First-principles data

At the ωB97X-D3(BJ) level, the gas-phase oxidative addition Rh(MeCp) + CH3OH → RhH(CH3O)(MeCp) shows a ΔSr(T = 298 K, P = 1 bar) of -173.8 J/(mol K) and a zero-point energy correction to the reaction enthalpy of -0.2 kJ mol⁻¹.
At the rev-vdW-DF2 level, the band of the Si-O stretch of OH bonded to Si (mixed with the motion of the slab's own bonds; bend of OH bonded to Si; the higher in wavenumber of 2 such; one mode per cell) at the reacting site after the step O-H* + O-Si(nPr)Cl2* → (O)2Si(nPr)Cl* + HCl (earlier: Si(nPr)Cl3 binds at O-H and loses Cl as HCl) on amorphous SiO2 with 4.1 OH per nm² (1.5 nm² cell) (remark: not checked against measurements; one small patch, and a learned potential made the glass; the product may have lower forms) shows a surface-normal component of the infrared intensity per cell of 110 km/mol.
At the r2SCAN ΔSCF on r2SCAN+rVV10 geometries level, a surface O atom (bonded to 2 Hf, and to C of the adsorbate; 0.1 Å above the adsorbate-free surface's top heavy atom; O-Hf 2.41 to 2.43 Å, O-adsorbate C 1.24 Å) beside reacted hexafluorobutadiene (split into C4F4 (on Hf and O) and 2 × F (on Hf)) on pristine (001) facet of m-HfO₂ (coverage 0.95 per nm²) (remark: its lab check passed, but had no case like this; the surface is metastable, as it has a lower form; other products may be lower) shows an initial-state contribution to the O 1s core-level shift relative to the substrate peak of 2.51 eV.
According to r2SCAN-D4//ωB97X-D3(BJ), the reaction of ScBr₂I with HI to form ScBrI₂ and HBr in the gas phase (remark: the same calculation in ωB97M-V missed its lab check on transition metals' reaction enthalpies) has a ΔH of reaction at 298 K of 11.9 kJ mol⁻¹.
According to r2SCAN meta-GGA, an O atom (bonded to 2 Ga and 1 Zn; 3.57 Å from the defect) at an O vacancy (charge 0; the missing O was bonded to 1 Ga and 2 Zn; nearest metals Zn at 1.4 Å, Ga at 1.7 Å, Zn at 1.9 Å, Ga at 3.1 Å and Ga at 3.4 Å) in Ga-Zn-O in the amorphous phase (Ga:Zn at. ratio 1:1) (remark: such values missed their lab check; a learned potential made the glass) has a ¹⁷O quadrupolar coupling constant C_Q of 4.26 MHz and an asymmetry parameter η of the electric field gradient tensor of 0.52.
At the r2SCAN+rVV10 level, the etch step (*Si)(*SiH)2Si(OH) + H2O2(g) → (*Si)(*SiH)Si(OH)2 + *SiH(OH) (H2O2 breaking the Si-Si chain bond) on (110) surface of silicon with every outermost atom terminated by a single hydrogen atom (1.25 nm² cell) shows a ZPE correction to the reaction energy (separated reactants → product) of 0.10 eV.
According to RPBE-D3//r2SCAN+rVV10, Ti(OiPr)4 adsorbed on hydroxylated β-Ga2O3(010), with 5.8 terminal OH and 5.8 bridging OH per nm² (coverage 0.49 per nm², intact) (remark: not checked against measurements) has an adsorption energy, defined as E(adsorbate/surface) − E(surface) − E(free adsorbate) of -1.51 eV.
According to r2SCAN+rVV10, the reaction HCl(g) → Cl* + H* (dissociative adsorption; Cl goes to the Al adatom and H to the N rest atom) at an adatom and the nearest rest atom (bare Al and bare N) on AlN (0001̄) surface, 2×2, Al adatoms, otherwise adsorbate-free (1.00 nm² cell) (remark: this method missed its lab check on barriers; no saddle was found) has an activation barrier from the start of the path of 0.00 eV.
At the RPBE//rev-vdW-DF2 level, the reaction CH₂C* → CH₂* + C* on theta-CuAl₂(101) with mixed Al/Cu termination (remark: not checked against measurements; the surface itself rearranges) shows a reaction energy E_rxn, non-interacting separate adsorbates of 0.59 eV.
According to rev-vdW-DF2 with HSE06 band edges, Mgᵢ in ordered Ga₀.₈₇₅Al₀.₁₂₅As in F4̄3m (an ordered alloy, with the pure elements as reservoirs) (remark: a lower state may be missing; not checked against measurements) has an E_form (EF at midgap) of 1.29 eV and a most stable charge state with the Fermi level at midgap of 2 e.
According to r2SCAN+rVV10, a single Fe adatom at an A step (with a square microfacet) of Pd(111) (remark: this method missed its lab check on metal adatoms; the adatom is metastable, as it's lower once it enters or rearranges the surface; the slab's magnetism may be an artefact) has an Ead at the lower side of the step edge (isolated-atom reference, negative = stable) of -5.152 eV.
According to rev-vdW-DF2, subsurface interstitial F under the Co/Si-terminated CoSi2(110) surface (1.2 F atoms/nm², most stable site 2.15 to 4.3 Å deep) has a height of F relative to the top atomic plane of the clean surface of -2.15 Å, a F–Si nearest-neighbour distance of 1.83 Å, a F–Co nearest-neighbour distance of 1.93 Å and a QTAIM charge of F of -0.94 e.
At the transition-state theory on r2SCAN+rVV10 level, Fe_1 on clean TaC(100) (remark: this method missed its lab check on barriers) shows a jump rate per path along the easiest diffusion direction at 25 °C of 24000 s⁻¹, a jump rate per path along the easiest diffusion direction at 100 °C of 840000 s⁻¹, a jump rate per path along the easiest diffusion direction at 250 °C of 4.8e+07 s⁻¹ and a jump rate per path along the easiest diffusion direction at 400 °C of 4.6e+08 s⁻¹.
According to B3LYP-D4/C-PCM, the second intermediate in the aqueous cleavage of the Si-O bond of Si(OH)3-OSi(NH2)3 (a cluster model of silicon oxynitride) by water (helped by H3PO4) (3 further explicit waters, etchant at 1 mol/L, associative path; at this point: adduct) has a Si(central)–O(leaving) bond length of 1.985 Å.
According to r2SCAN meta-GGA, a free-standing 1.34 nm diameter [0001] nanowire of TaN in P-6m2 (38 atoms per repeat, as Ta19N19) (remark: a lower magnetic state may have been missed; magnetic here, unlike the bulk, perhaps spuriously) has a max. site magnetic moment of 0.58 μ_B, a lowest signed atom-resolved magnetic moment (positive along the largest moment) of -0.49 μ_B and a Σμ_i over all atoms in the 38-atom cell of 0.29 μ_B.
At the HSE06 on r2SCAN geometries level, an O atom (bonded to 2 In and 1 Ga; 3.08 Å from the defect) at an O vacancy holding two H (charge 0; as two H on metals; the missing O was bonded to 2 In and 2 Ga; nearest metals Ga at 2.2 Å, Ga at 2.2 Å, In at 2.3 Å, In at 2.8 Å and In at 3.4 Å) in amorphous In-Ga oxide (In:Ga = 1:1) (remark: such values missed their lab check; a learned potential made the glass) shows a ¹⁷O quadrupolar coupling constant C_Q of 6.13 MHz.